DFT results

| Crystal | Space group | System | Method | Result |
|---|---|---|---|---|
| corundum-type Mg4Ta2O9 | P-3c1, No. 165 | - | r2SCAN | crystal density 6.20 g cm⁻³; formation energy ΔE_cp relative to the most competing phases -24 meV per atom; E_coh per atom 6.32 eV per atom |
| Pd8Pt7RuF48 | R-3, No. 148 | - | r2SCAN0 | crystal density 6.38 g cm⁻³; formation energy ΔE_cp relative to the most competing phases 1 meV per atom |
| CuIn31Te16S32 | Cm | - | r2SCAN+rVV10 | crystal density 4.50 g cm⁻³; formation energy ΔE_cp relative to the most competing phases 63 meV per atom; E_coh per atom 3.40 eV per atom |
| NaLi6Au5 | Immm, No. 71 | - | r2SCAN | crystal density 9.27 g cm⁻³; E_coh per atom 2.77 eV per atom; electronic density of states at the Fermi level N(E_F) 0.25 per eV per atom |
| Hf2MoTl | P4/mmm, No. 123 | - | PBEsol | crystal density 13.83 g cm⁻³; formation energy ΔE_cp relative to the most competing phases -29 meV per atom; electronic density of states at the Fermi level N(E_F) 0.60 per eV per atom |
| CsScO2 | Fd-3m, No. 227 | - | r2SCAN | crystal density 3.78 g cm⁻³; formation energy ΔE_cp relative to the most competing phases 64 meV per atom |
| MnGe2Se4 | C2/m, No. 12 | - | r2SCAN+rVV10 | crystal density 4.76 g cm⁻³; formation energy ΔE_cp relative to the most competing phases 41 meV per atom; E_coh per atom 3.62 eV per atom |
| RbGa3 | I-4m2, No. 119 | - | r2SCAN+rVV10 | crystal density 5.05 g cm⁻³; formation energy ΔE_cp relative to the most competing phases -52 meV per atom; E_coh per atom 2.71 eV per atom |
| Ag16Ge7O21(CO3) | P1, No. 1 | no spin | HSE06 | crystal density 6.25 g cm⁻³ |
| Ba16Zr7MoO32 | P4/mmm, No. 123 | - | r2SCAN0 | crystal density 6.16 g cm⁻³; formation energy ΔE_cp relative to the most competing phases -3 meV per atom |
| TiNb5C5 | C2/m, No. 12 | - | r2SCAN | crystal density 7.26 g cm⁻³; formation energy ΔE_cp relative to the most competing phases 31 meV per atom; E_coh per atom 7.53 eV per atom; electronic density of states at the Fermi level N(E_F) 0.33 per eV per atom |
| CaAlB4 | Cmmm | - | r2SCAN | crystal density 3.00 g cm⁻³; formation energy ΔE_cp relative to the most competing phases 84 meV per atom; E_coh per atom 5.42 eV per atom; electronic density of states at the Fermi level N(E_F) 0.10 per eV per atom |
| ordered AlSb0.5P0.5 | I-42d, No. 122 | - | r2SCAN | crystal density 3.49 g cm⁻³; formation energy ΔE_cp relative to the most competing phases 39 meV per atom; E_coh per atom 3.75 eV per atom |
| NaNd4Se5 | I4/m, No. 87 | - | r2SCAN | crystal density 6.23 g cm⁻³; formation energy ΔE_cp relative to the most competing phases 2 meV per atom; electronic density of states at the Fermi level N(E_F) 0.32 per eV per atom |
| TiMoTc2 | Fm-3m, No. 225 | - | r2SCAN+rVV10 | crystal density 9.56 g cm⁻³; formation energy ΔE_cp relative to the most competing phases -51 meV per atom; E_coh per atom 6.45 eV per atom; electronic density of states at the Fermi level N(E_F) 0.31 per eV per atom |
| SrMg4Sn2 | P42/mnm | - | r2SCAN | crystal density 3.81 g cm⁻³; formation energy ΔE_cp relative to the most competing phases 17 meV per atom; E_coh per atom 2.55 eV per atom; electronic density of states at the Fermi level N(E_F) 0.38 per eV per atom |
| WPd7 | I4/mmm, No. 139 | - | r2SCAN | crystal density 12.94 g cm⁻³; formation energy ΔE_cp relative to the most competing phases 48 meV per atom; E_coh per atom 4.64 eV per atom; electronic density of states at the Fermi level N(E_F) 0.74 per eV per atom |
| Ca23MgZr4O32 | Cmmm, No. 65 | - | r2SCAN0 | crystal density 3.55 g cm⁻³; formation energy ΔE_cp relative to the most competing phases 32 meV per atom |
| CsNdW2O8 | C2/c, No. 15 | - | r2SCAN | crystal density 7.45 g cm⁻³; formation energy ΔE_cp relative to the most competing phases -22 meV per atom |
| Ni3Sn | Pmmn, No. 59 | - | r2SCAN | crystal density 9.76 g cm⁻³; formation energy ΔE_cp relative to the most competing phases 14 meV per atom; E_coh per atom 4.43 eV per atom; electronic density of states at the Fermi level N(E_F) 0.57 per eV per atom |
| Nb48BeSi15 | P1, No. 1 | - | r2SCAN | crystal density 7.49 g cm⁻³; formation energy ΔE_cp relative to the most competing phases 22 meV per atom; E_coh per atom 6.43 eV per atom; electronic density of states at the Fermi level N(E_F) 0.60 per eV per atom |
| Li2MnSi4O10 | P-1, No. 2 | - | r2SCAN | crystal density 2.83 g cm⁻³; formation energy ΔE_cp relative to the most competing phases 44 meV per atom; E_coh per atom 5.90 eV per atom |
| Ga2SiS | I-42d, No. 122 | - | r2SCAN+rVV10 | crystal density 3.89 g cm⁻³; formation energy ΔE_cp relative to the most competing phases 56 meV per atom; E_coh per atom 3.82 eV per atom |
| CaIrCu | Imma, No. 74 | - | r2SCAN | crystal density 9.59 g cm⁻³; formation energy ΔE_cp relative to the most competing phases -10 meV per atom; E_coh per atom 4.74 eV per atom; electronic density of states at the Fermi level N(E_F) 0.57 per eV per atom |
| Ba3Mg2Bi4 | C2/m, No. 12 | - | r2SCAN+rVV10 | crystal density 6.48 g cm⁻³; formation energy ΔE_cp relative to the most competing phases 3 meV per atom; E_coh per atom 3.19 eV per atom; electronic density of states at the Fermi level N(E_F) 0.13 per eV per atom |
| Hf4SiC2 | Cmcm, No. 63 | - | r2SCAN | crystal density 11.79 g cm⁻³; formation energy ΔE_cp relative to the most competing phases 66 meV per atom; E_coh per atom 7.37 eV per atom; electronic density of states at the Fermi level N(E_F) 0.33 per eV per atom |
| RbAgO2 | Cmcm, No. 63 | - | r2SCAN | crystal density 4.42 g cm⁻³; formation energy ΔE_cp relative to the most competing phases -37 meV per atom; E_coh per atom 3.08 eV per atom |
| K24Ag7GaF48 | P-1, No. 2 | - | r2SCAN | crystal density 3.39 g cm⁻³; formation energy ΔE_cp relative to the most competing phases -3 meV per atom; E_coh per atom 3.51 eV per atom |
| PrSeF | P4/nmm, No. 129 | - | r2SCAN+rVV10 | crystal density 6.70 g cm⁻³; formation energy ΔE_cp relative to the most competing phases -20 meV per atom |
| MnOs3 | Pmmm | - | r2SCAN | crystal density 18.88 g cm⁻³; formation energy ΔE_cp relative to the most competing phases 116 meV per atom; E_coh per atom 6.83 eV per atom; electronic density of states at the Fermi level N(E_F) 0.70 per eV per atom |
| MoFeB | Pnma, No. 62 | - | r2SCAN | crystal density 8.57 g cm⁻³; formation energy ΔE_cp relative to the most competing phases 44 meV per atom; E_coh per atom 5.83 eV per atom; electronic density of states at the Fermi level N(E_F) 0.50 per eV per atom |
| La12Ag3InGe4S28 | P3, No. 143 | no spin | r2SCANh | crystal density 4.85 g cm⁻³ |